Computed values

[rev-vdW-DF2] Sr2PdO3 in Immm, (001) surface, 19.1 Å film: specific surface energy = 0.82 J m-2
[DFT-PBEsol] InGa3P2As2(010) in Cm, 8.0 Å thick film: nearest-neighbor distance averaged over all atoms = 2.386 Å, extent of the slab's atomic coordinates along the surface normal = 6.599 Å, smallest interatomic separation = 2.323 Å